## wurtzite GaN (space group P63mc), interstitial Ru, net spin 1 μB at charge +1 and 0 μB at charge 0, in a metastable form at charge +1
HSE06 results
remark: one charge is never the lowest (negative U); the spin is unsure
transition level above valence band (+1/0): 2.34 eV
transition level below conduction band (+1/0): 0.87 eV

## amorphous In-Ga oxide (In:Ga = 3:1), O atom (bonded to 2 In and 1 Ga at 1.87 to 2.12 Å) (the higher in coupling of 2 such), defect-free, quenched sample 1
r2SCAN results
remark: such values missed their lab check; a learned potential made the glass
quadrupole coupling C_Q of ¹⁷O: 5.58 MHz
field-gradient asymmetry η: 0.16

## zinc-blende GeSi (space group F-43m), W on Ge's site, ordered model, neutral, 2 unpaired electrons, 1e20 defects/cm³
r²SCAN + T-matrix and Boltzmann transport results
remark: this method missed its lab check; leaves out scattering by the defect's spin or reorientation; the real, disordered material conducts heat much less well
lattice thermal conductivity at 200 K: 56.0 W/(m K)
lattice thermal conductivity at 400 K: 33.8 W/(m K)
lattice thermal conductivity at 600 K: 25.8 W/(m K)

## 4H-carborundum, substitutional copper impurity at the silicon site (CuSi), 4H polytype, charge 0, spin 3/2, on the hexagonal site of Si, about C3v symmetry, nucleus: Cu with 4 C at 2.01 to 2.02 Å, part of the defect and with the most spin
PBEsol on HSE06 geometries results
remark: transition-metal guests' couplings missed their lab check; the orbital term is left out, and may be large
axial ⁶³Cu hyperfine coupling b (A∥ = a + 2b): -0.44 MHz

## reactant complex for HfCl4 + cyclo[OSiH2OSiH2OSiH2OSiH2] → Hf(OSiH2OSiH2OSiH2OSiH2Cl)Cl3 in the gas phase, singlet; second reactant: a molecular model of a siloxane ring of four Si; surface modeled: silica
ωB97X-D3(BJ) results
Si-Cl distance (bond that the reaction forms): 3.25 Å
Si-Cl Mayer bond order (bond that the reaction forms): 0.06

## the aqueous conversion of [WO3F(OH)]²⁻ (distorted trigonal bipyramidal, singlet) to [WO3F(OH)(H2O)]²⁻ (octahedral, singlet), balanced by liquid water
r²SCAN-D4/SMD//B3LYP-D4 with no outer waters results
remark: not checked against measurements
standard Gibbs energy change at 25 °C: 18.2 kJ/mol

## N-doped SiGe (F-43m, 2.2×10²⁰ cm⁻³, 0.926% of Si sites substituted), ordered alloy, periodic array of neutral dopants, at the undoped r2SCAN lattice, no spin-orbit coupling
LAK on r²SCAN geometries results
remark: not checked against measurements
share of the conduction band edge on N: 1.1 %
spin splitting of the conduction band edge (minority minus majority): 0.013 eV

## reactant complex of the gas-phase reaction HfCp2Cl2 + SiH3OSiOSiH3 → Hf(SiCl(OSiH3)2)Cp2Cl, singlet; second reactant: a molecular model of a twofold Si, which is a silylene; surface modeled: silica
ωB97X-D3(BJ) results
Hf-Cl distance (bond that the reaction breaks): 2.44 Å
Hf-Cl Mayer bond order (bond that the reaction breaks): 0.85
Hf-Si distance (bond that the reaction forms): 4.05 Å
Hf-Si Mayer bond order (bond that the reaction forms): 0.08
Si-Cl distance (bond that the reaction forms): 2.92 Å
Si-Cl Mayer bond order (bond that the reaction forms): 0.17

## amorphous Si2N2O slab bearing NH2 (1.7 nm⁻²), OH (3.4 nm⁻²) and NH (3.4 nm⁻²), reaction O-[C3H9Si]* + MoO2Cl2 → O-MoOCl2(O[C3H9Si])* at a full inhibitor layer of (dimethylamino)trimethylsilane (bound by SiMe3(NMe2) + H* → SiC3H9* + C2H7N; 2.5 per nm²), less one molecule per cell,, 1.18 nm² cell
r²SCAN+rVV10 results
remark: an unconfirmed saddle; one patch of a glass that a learned potential made; the slab has a lower form
reacting Si-O distance at the transition state (shorter of two): 1.86 Å
reacting Si-O distance at the transition state (longer of two): 2.22 Å
reacting Mo-O distance at the transition state: 2.18 Å

## gas-phase dissociation Si(vinyl)3⁺ → Si(vinyl)2⁺ + C2H3
ωB97M-V//ωB97X-D3(BJ) results
remark: not checked against measurements
dissociation energy at 0 K: 4.65 eV

## wurtzite AlN (space group P63mc), Ge on Al's site next to O on N's site, charge -2, Cs symmetry, atom: the defect's O, with 3 Al as neighbours
RPBE at r²SCAN's lattice results
single-atom (Einstein) wavenumber (stiffest axis, with all other atoms held, 72-site cell, one k-point): 612 cm-1

## clean (100)-oriented TiN surface, reaction [C2H5O]* + Mo(NtBu)2(NMe2)2 → NMe2* + [C2H5O]Mo(NtBu)2(NMe2) (Mo(NtBu)2(NMe2)2 = bis(tert-butylimido)bis(dimethylamido)molybdenum) at a full inhibitor layer of ethanol (bound by EtOH → C2H5O* + ½ H2; 6.7 per nm²), less one molecule per cell,, 1.78 nm² cell, gas at 10 Pa
transition-state theory on optB88-vdW//r²SCAN+rVV10 results
remark: not checked against measurements; from a constrained structure, not a true saddle; with estimated vibrations
log10 of the net rate per site in s⁻¹, ignoring competing reactions (150 °C): -29.6
log10 of the net rate per site in s⁻¹, ignoring competing reactions (250 °C): -25.3
log10 of the net rate per site in s⁻¹, ignoring competing reactions (350 °C): -22.4